Simulation summary

* CuTi4Te8 in P3m1: r2SCAN formation energy per atom -0.72 eV per atom
* GaS2 in P-1: HSE06 calculated smallest direct gap 2.20 eV, calculated fundamental gap including spin–orbit effects 2.16 eV
* BiMg2ScO6 in R3: r2SCAN V/N 11.6 Å³/atom
* Li6TlSn8Br24 in C2: HSEsol formation energy per atom -1.02 eV per atom
* Ni7OsO8 in Fmm2: r2SCAN+U V/N 9.4 Å³/atom
* BaAgCuTe2 in Pnma, hydrogen at an interstitial site: r2SCAN, against HSE06's band edges EC − ED 1.18 eV, acceptor ionisation energy (EA − EV) 0.62 eV, distance of the deepest charge transition level from the closer band edge 0.62 eV, formation energy of H_i⁺ at the VBM 1.44 eV
* CsMgTeBr in P-42m: r2SCAN+rVV10 net magnetization 0.00 Bohr magnetons per atom
* Ni2CuAl3 in Cmmm: r2SCAN shear elastic modulus 77 GPa, Young's modulus 200 GPa
* Pd5ZnI in P4/mmm: r2SCAN net magnetization 0.00 Bohr magnetons per atom
* Ir2BeSi in P4/mmm: r2SCAN net magnetization 0.00 Bohr magnetons per atom
* NiZn3(1 0 0) surface in Cm, spin-restricted: r2SCAN specific surface energy 1.42 J/m2
* NaLiCdSiTe4(1 0 0) surface in I-4: r2SCAN+rVV10 specific surface energy 0.39 J/m2
* delafossite copper aluminum dioxide in R-3m: DD-r2SCANH with spin-orbit coupling calculated E_gap 3.95 eV
* CsLi2BaPt2 in P4/nmm: r2SCAN+rVV10 calculated density 7.45 g/cm^3, formation energy with respect to competing phases 139 meV/atom, cohesive energy (E_coh) 3.48 eV per atom, density of states at the Fermi level 0.42 per eV per atom
* Li2HfTeO6 in R-3: r2SCAN formation energy per atom -2.32 eV per atom
* Mg3In2Sn3As8 in P-42m: HSE06 calculated E_gap 0.87 eV
* MgGe2Te3 in P-3m1: r2SCAN+rVV10 calculated smallest direct gap 0.97 eV
* Zr2Re7N14 in Amm2: r2SCAN shear elastic modulus 111 GPa, Young's modulus 287 GPa
* CsPt2Cd3 in Cmcm: r2SCAN bulk elastic modulus 52 GPa
* FeCr(PO4)2 in C2/m: r2SCAN+U η_OER 0.58 V, reaction free energy of the OH* → O* step 1.03 eV, OH* binding free energy ΔG_OH 1.12 eV, absolute deviation of the OH* → O* reaction free energy from 1.6 eV 0.57 eV
* Cs2Rb6K6Si4Te3F24 in R-3m: r2SCAN net magnetization 0.00 Bohr magnetons per atom
* Ti2BiO in I4/mmm: r2SCAN shear elastic modulus 10 GPa, Young's modulus 29 GPa
* MgSc6In7Te14 in R-3: r2SCAN+rVV10 V/N 29.8 Å³/atom
* LaHgBi(0 0 1) surface in P4/nmm: optB86b-vdW work function 4.11 eV